Simulation summary

- Zr3W (Pm-3n): DFT (r2SCAN) density 9.194 g/cm3, average nearest-neighbor distance 2.825 Å, a 5.488 Å, average distance from the Zr site to its 14 nearest neighbors 3.189 Å
- Pd2CuIn (P4/mmm): DFT (r2SCAN) density 10.65 g/cm3, average nearest-neighbor distance 2.747 Å, a 4.056 Å, cell parameter along the c axis 3.707 Å, average distance from the Pd site to its 12 nearest neighbors 2.787 Å
- HfFe5 (F-43m), +2.4% uniaxial strain along [110]: DFT (r2SCAN) density 9.396 g/cm3, average nearest-neighbor distance 2.542 Å, shortest Fe–neighbor distance in the first coordination shell 2.406 Å, d_max from Fe to its first coordination shell 2.996 Å, average lateral strain -0.591 %
- AlScIn2N4 (Cm): DFT (r2SCAN) density 6.560 g/cm3, average nearest-neighbor distance 2.169 Å, a 10.50 Å, length of lattice vector b 3.177 Å, cell parameter along the c axis 5.510 Å, β (conventional cell) 99.98 °
- CdMgZnS3 (Cc): DFT (r2SCAN) density 3.685 g/cm3, average nearest-neighbor distance 2.391 Å, a 6.894 Å, length of lattice vector b 12.00 Å, cell parameter along the c axis 6.865 Å, β (conventional cell) 108.8 °
- K2AuAgS2 (C2/m): DFT (r2SCAN) density 4.021 g/cm3, average nearest-neighbor distance 2.608 Å, a 14.61 Å, length of lattice vector b 4.635 Å, cell parameter along the c axis 5.454 Å, β (conventional cell) 90.20 °
- VMo5Al2 (P-4m2): DFT (r2SCAN) density 8.159 g/cm3, average nearest-neighbor distance 2.521 Å, a 4.939 Å, cell parameter along the c axis 4.878 Å, average distance from the V site to its 14 nearest neighbors 2.858 Å
- Ni4InSn7 (P-43m): DFT (r2SCAN) density 8.191 g/cm3, average nearest-neighbor distance 2.680 Å, a 6.209 Å, mean separation ⟨d⟩ between tin and its 4 closest neighbors 2.685 Å, mean separation ⟨d⟩ between indium and its 4 closest neighbors 2.714 Å
- RbSnS2F (P21/m): DFT (r2SCAN) density 3.882 g/cm3, average nearest-neighbor distance 2.377 Å, a 7.923 Å, length of lattice vector b 3.717 Å, cell parameter along the c axis 8.684 Å, β (conventional cell) 106.0 °
- PbGeP2 (I-42d): DFT (r2SCAN) density 5.924 g/cm3, average nearest-neighbor distance 2.482 Å, a 6.774 Å, cell parameter along the c axis 8.353 Å, average distance from the Pb site to its 4 nearest neighbors 2.955 Å
- K2ThSnS4 (P2/m): hybrid DFT (HSE06) density 4.106 g/cm3, average nearest-neighbor distance 2.912 Å, a 7.350 Å, length of lattice vector b 4.210 Å, cell parameter along the c axis 7.658 Å, β (conventional cell) 108.0 °
- Al3Au2Zn (P4/mmm): DFT (r2SCAN) density 9.173 g/cm3, average nearest-neighbor distance 2.616 Å, a 3.501 Å, cell parameter along the c axis 7.977 Å, average distance from the Al site to its 14 nearest neighbors 2.986 Å
- Na3Sc2AlSb3H3 (R3): DFT (r2SCAN) density 3.425 g/cm3, average nearest-neighbor distance 2.157 Å, a 8.164 Å, cell parameter along the c axis 13.96 Å, average distance from the Na site to its 3 nearest neighbors 2.813 Å
- ScAlSn (I4/mmm): DFT (r2SCAN) density 5.025 g/cm3, average nearest-neighbor distance 2.950 Å, a 4.201 Å, cell parameter along the c axis 14.28 Å, average distance from the Sn site to its 9 nearest neighbors 2.971 Å
- IrRh5Co4 (Cmmm): DFT-PBEsol (remark: not the ground state) density 12.69 g/cm3, average nearest-neighbor distance 2.549 Å, a 3.712 Å, length of lattice vector b 17.91 Å, cell parameter along the c axis 3.712 Å, mean separation ⟨d⟩ between rhodium and its 12 closest neighbors 2.611 Å
- Rb2PdH6 (Fm-3m), -0.8% uniaxial strain along [110]: DFT (r2SCAN) density 3.048 g/cm3, average nearest-neighbor distance 1.941 Å, shortest Pd–neighbor distance in the first coordination shell 1.629 Å, d_max from Pd to its first coordination shell 1.629 Å, average lateral strain 0.228 %